First-principles data

crystal & symmetry & method & result \\
\hline
TlPd$_2$TiO$_5$ & P3m1, trigonal & r2SCAN meta-GGA & calculated density 7.77 g/cm^3; energy above the lowest-energy combination of other phases 122 meV per atom; atomisation energy per atom 4.72 eV per atom \\
Sb$_4$Se$_5$S & P$\bar{1}$, triclinic & r2SCAN+rVV10 & calculated density 5.35 g/cm^3; energy above the lowest-energy combination of other phases 34 meV per atom; atomisation energy per atom 3.04 eV per atom \\
Zn$_3$Ti$_2$N$_4$ & Cm, monoclinic & r2SCAN meta-GGA & calculated density 5.18 g/cm^3; energy above the lowest-energy combination of other phases 30 meV per atom; atomisation energy per atom 4.58 eV per atom; N(E$_F$) 0.05 per eV per atom \\
LaVMn$_2$ & P4/nmm, tetragonal & r2SCAN meta-GGA & calculated density 6.41 g/cm^3; energy above the lowest-energy combination of other phases 160 meV per atom; atomisation energy per atom 3.73 eV per atom; N(E$_F$) 0.92 per eV per atom \\
Zn$_2$SnO$_3$(CO$_3$) & P$\bar{1}$, triclinic & r2SCAN+rVV10 & calculated density 5.66 g/cm^3; energy above the lowest-energy combination of other phases 82 meV per atom; atomisation energy per atom 4.81 eV per atom \\
MgCoTe$_3$ & C2/m, monoclinic & r2SCAN+rVV10 & calculated density 6.22 g/cm^3; energy above the lowest-energy combination of other phases 157 meV per atom; atomisation energy per atom 3.23 eV per atom; N(E$_F$) 0.06 per eV per atom \\
Ba$_2$Mg$_3$O$_5$ & Cmcm, orthorhombic & r2SCAN meta-GGA & calculated density 4.91 g/cm^3; energy above the lowest-energy combination of other phases 46 meV per atom; atomisation energy per atom 5.18 eV per atom \\
Ti$_2$VCoZnSi & P$\bar{4}$m2, tetragonal & r2SCAN meta-GGA & calculated density 6.07 g/cm^3; energy above the lowest-energy combination of other phases 125 meV per atom; atomisation energy per atom 4.56 eV per atom; N(E$_F$) 0.32 per eV per atom \\
KP3I4 & P-1 & r2SCAN+rVV10 & calculated density 3.72 g/cm^3; energy above the lowest-energy combination of other phases 48 meV per atom; atomisation energy per atom 2.58 eV per atom \\
Sb$_2$SiSe$_5$ & P2$_1$/c, monoclinic & r2SCAN+rVV10 & calculated density 5.00 g/cm^3; energy above the lowest-energy combination of other phases 31 meV per atom; atomisation energy per atom 3.33 eV per atom \\
V2TcCo3Si2 & Pn-3m & r2SCAN meta-GGA & calculated density 7.66 g/cm^3; energy above the lowest-energy combination of other phases 36 meV per atom; atomisation energy per atom 5.35 eV per atom; N(E$_F$) 0.49 per eV per atom \\
Sc$_2$Ga$_3$N$_5$ & Pmn2$_1$, orthorhombic & r2SCAN meta-GGA & calculated density 5.34 g/cm^3; energy above the lowest-energy combination of other phases 60 meV per atom; atomisation energy per atom 5.26 eV per atom \\
SrScRhS4 & P-1 & r2SCAN meta-GGA & calculated density 3.83 g/cm^3; energy above the lowest-energy combination of other phases 34 meV per atom; atomisation energy per atom 4.99 eV per atom \\
Al$_2$Ge$_3$N$_4$ & Pca2$_1$, orthorhombic & r2SCAN meta-GGA & calculated density 4.55 g/cm^3; energy above the lowest-energy combination of other phases 101 meV per atom; atomisation energy per atom 4.91 eV per atom \\
Tc$_5$RuSb & P2$_1$/m, monoclinic & r2SCAN meta-GGA & calculated density 10.30 g/cm^3; energy above the lowest-energy combination of other phases 69 meV per atom \\
Cu2NiWO5 & P-1 & r2SCAN+U & calculated density 7.14 g/cm^3 \\
MnFeGe2 & P4/mmm & r2SCAN meta-GGA & calculated density 7.49 g/cm^3; energy above the lowest-energy combination of other phases 227 meV per atom; atomisation energy per atom 3.80 eV per atom; N(E$_F$) 0.34 per eV per atom \\
Cr2Ga3Si & Cmcm & r2SCAN meta-GGA & calculated density 6.05 g/cm^3; energy above the lowest-energy combination of other phases 80 meV per atom; atomisation energy per atom 3.43 eV per atom; N(E$_F$) 0.36 per eV per atom \\
Ti$_5$As$_2$ & Cmmm, orthorhombic & r2SCAN+rVV10 & calculated density 5.75 g/cm^3; energy above the lowest-energy combination of other phases 39 meV per atom; atomisation energy per atom 5.19 eV per atom; N(E$_F$) 0.62 per eV per atom \\
Ag$_3$HSe$_2$O$_8$ & P$\bar{1}$, triclinic & r2SCAN meta-GGA & calculated density 5.39 g/cm^3; energy above the lowest-energy combination of other phases 24 meV per atom; atomisation energy per atom 3.34 eV per atom \\
MgTi2Au & P4/mmm & r2SCAN meta-GGA & calculated density 7.46 g/cm^3; energy above the lowest-energy combination of other phases 113 meV per atom; atomisation energy per atom 3.91 eV per atom; N(E$_F$) 0.71 per eV per atom \\
La5Sb4P & I4/mmm & r2SCAN+rVV10 & calculated density 5.41 g/cm^3; energy above the lowest-energy combination of other phases 333 meV per atom; atomisation energy per atom 4.83 eV per atom; N(E$_F$) 0.02 per eV per atom \\
Mo$_3$PN$_4$ & R3m, rhombohedral & r2SCAN+rVV10 & calculated density 7.36 g/cm^3; energy above the lowest-energy combination of other phases 64 meV per atom; atomisation energy per atom 5.66 eV per atom; N(E$_F$) 0.17 per eV per atom \\
K$_{18}$BiP$_5$ & Cm, monoclinic & r2SCAN+rVV10 & calculated density 2.06 g/cm^3; energy above the lowest-energy combination of other phases 9 meV per atom; atomisation energy per atom 1.92 eV per atom \\